Calculated properties

According to DFT (r2SCAN), the (101) surface of Sr2PdGa10 [I4/mmm] (4.3 Å film) has a calculated band-gap energy of 0.00 eV.